Calculations on Sr2Y2O5 (space group P4/mmm) (using the Sr2Sc2O5 cell parameters) with PBEsol yield a photon energy at which the absorption coefficient reaches 10 μm⁻¹ of 4.526 eV, a spectral reflectance at 589 nm of 13.92 %, an index of refraction n for 589 nm light of 2.190, an imaginary refractive index (589 nm) of 0.000, an index of refraction n for 193 nm light of 2.273 and an imaginary refractive index (193 nm) of 1.000. With r²SCAN0, we obtain for BiSc3O6 (space group R-3) (using the YSc3O6 cell parameters) a photon energy at which the absorption coefficient reaches 10 μm⁻¹ of 5.837 eV, a spectral reflectance at 589 nm of 12.22 %, an index of refraction n for 589 nm light of 2.075, an imaginary refractive index (589 nm) of 0.000, an index of refraction n for 193 nm light of 2.811 and an imaginary refractive index (193 nm) of 0.524. Calculations on Cu2HgSiS4 (space group I-42m) with PBEsol yield a photon energy at which the absorption coefficient reaches 10 μm⁻¹ of 1.795 eV, a spectral reflectance at 589 nm of 29.75 %, an index of refraction n for 589 nm light of 3.186, an imaginary refractive index (589 nm) of 0.787, an index of refraction n for 193 nm light of 2.256 and an imaginary refractive index (193 nm) of 1.696. Calculations on LiCuBi2O2S2 (space group P-4m2) with GW (G₀W₀@r²SCAN) yield a photon energy at which the absorption coefficient reaches 10 μm⁻¹ of 2.673 eV, a spectral reflectance at 589 nm of 28.21 %, an index of refraction n for 589 nm light of 3.252, an imaginary refractive index (589 nm) of 0.199, an index of refraction n for 193 nm light of 2.481 and an imaginary refractive index (193 nm) of 2.069. Calculations on 2H-YCuO2 with evGW0@r²SCAN yield a photon energy at which the absorption coefficient reaches 10 μm⁻¹ of 4.431 eV, a spectral reflectance at 589 nm of 12.07 %, an index of refraction n for 589 nm light of 2.065, an imaginary refractive index (589 nm) of 0.000, an index of refraction n for 193 nm light of 1.826 and an imaginary refractive index (193 nm) of 0.758. With r²SCAN, we obtain for MgCd3SeTe3 (space group P3m1) (-2.4% (0001) biaxial strain) a photon energy at which the absorption coefficient reaches 10 μm⁻¹ of 2.906 eV, a spectral reflectance at 589 nm of 22.95 %, an index of refraction n for 589 nm light of 2.831, an imaginary refractive index (589 nm) of 0.144, an index of refraction n for 193 nm light of 1.788 and an imaginary refractive index (193 nm) of 2.075. With BEEF-vdW, we obtain for LuMoN3 (space group Ama2) a photon energy at which the absorption coefficient reaches 10 μm⁻¹ of 1.819 eV, a spectral reflectance at 589 nm of 31.56 %, an index of refraction n for 589 nm light of 3.396, an imaginary refractive index (589 nm) of 0.724, an index of refraction n for 193 nm light of 2.117 and an imaginary refractive index (193 nm) of 1.819. Calculations on Mg2SnSiN4 (space group I-42m) (+1% uniaxial deformation along [001]) with HSE06 yield a photon energy at which the absorption coefficient reaches 10 μm⁻¹ of 4.727 eV, a spectral reflectance at 589 nm of 13.40 %, an index of refraction n for 589 nm light of 2.155, an imaginary refractive index (589 nm) of 0.000, an index of refraction n for 193 nm light of 2.460 and an imaginary refractive index (193 nm) of 1.071. Calculations on Tl3TeO3F3 (space group R3) with PBEsol yield a photon energy at which the absorption coefficient reaches 10 μm⁻¹ of 2.622 eV, a spectral reflectance at 589 nm of 17.15 %, an index of refraction n for 589 nm light of 2.414, an imaginary refractive index (589 nm) of 0.000, an index of refraction n for 193 nm light of 2.083 and an imaginary refractive index (193 nm) of 1.262. With PBEsol, we obtain for CaHF (space group F-43m) a photon energy at which the absorption coefficient reaches 10 μm⁻¹ of 4.933 eV, a spectral reflectance at 589 nm of 7.916 %, an index of refraction n for 589 nm light of 1.783, an imaginary refractive index (589 nm) of 0.000, an index of refraction n for 193 nm light of 2.139 and an imaginary refractive index (193 nm) of 0.455. With r²SCAN, we obtain for Y6WO12 (space group R-3) (under 12 GPa pressure) a photon energy at which the absorption coefficient reaches 10 μm⁻¹ of 4.080 eV, a spectral reflectance at 589 nm of 13.70 %, an index of refraction n for 589 nm light of 2.175, an imaginary refractive index (589 nm) of 0.000, an index of refraction n for 193 nm light of 2.345 and an imaginary refractive index (193 nm) of 0.286. Calculations on MgHf2O5 (space group Cmcm) with TM yield a photon energy at which the absorption coefficient reaches 10 μm⁻¹ of 5.559 eV, a spectral reflectance at 589 nm of 11.31 %, an index of refraction n for 589 nm light of 2.013, an imaginary refractive index (589 nm) of 0.000, an index of refraction n for 193 nm light of 2.721 and an imaginary refractive index (193 nm) of 0.931.